compound	case	functional	restoring force on Al at 58.77 fs [eV/Å]	restoring force on Al at 75.92 fs [eV/Å]	restoring force on Al at 96.04 fs [eV/Å]
bare AlN(10-10) surface	recoil ejection of Al from the surface, kick 50° from the outward normal at a random open azimuth to the Al atom, which has 3 Al-N bonds to the surface and lies 0.21 Å below the highest atom, 0.93 nm² cell at 0 K, one trajectory after a recoil of 22.91 eV	r2SCAN molecular dynamics	1.82	0.67	0.32